With vdW-DF2, we obtain for tetragonal Sc5PdGa4 (space group P4/mmm) a volume per atom of 19.9 A^3/atom.
Calculations on trigonal CsNaCd2Sb2 (space group P-3m1) (uniaxial strain ε = -1.5% along [1-100]) with PET-MAD-S 1.6 (machine-learned potential) yield a volume per atom of 32.5 A^3/atom.
With HSE, we obtain for monoclinic PtI2Br (space group C2/c) (ε_biax = -1% in the (001) plane) a volume per atom of 35.2 A^3/atom.
Calculations on trigonal InGaP2 (space group P3m1) (ε_biax = +1.5% in the (0001) plane) with HSE yield a volume per atom of 23.4 A^3/atom.
With r²SCAN, we obtain for rhombohedral Mg4Zn3O7 (space group R-3m) (ε_biax = -1% in the (0001) plane) a volume per atom of 9.3 A^3/atom.
With DFT-LDA, we obtain for He (space group P63/mmc) a volume per atom of 10.2 A^3/atom.
Calculations on monoclinic LaPd4Al3 (space group C2/m) (ε_biax = -2% in the (0001) plane) with PET-OMat-S (machine-learned potential) yield a volume per atom of 17.6 A^3/atom.
With DFT-LDA, we obtain for tetragonal Sr4Sb2S (space group I4/mmm) a volume per atom of 34.4 A^3/atom.